First-principles data

At the PBE+U level, rhombohedral AlBiFe₂O₆ (No. 146) shows a magnetization M of 0.00 Bohr magnetons per atom. According to PBEsol, a sheet of SnHgBi4Te8 (remark: doubtful: the gap is so narrow that the bands may be inverted) has a conduction-band effective mass of 0.10 mₑ.